Calculations on the F-43m phase of BP with Mg-for-B substitution at 6.25% of the B positions (doping level 2.7×10²¹ cm⁻³) (periodic dopants in charge state q = 0, undoped lattice parameters from r2SCAN, w/o SOC) with r2SCAN (remark: not checked against measurements) yield a dopant scattering strength for holes 0.48 eV from the band edge at scattering vector 0.98 Å⁻¹, as rms matrix element times cell volume of 160 eV Å³.